compound & space group & method & average volume per atom [Å³ per atom] \\
\hline
KF2 & R-3m & r²SCAN & 21.0 \\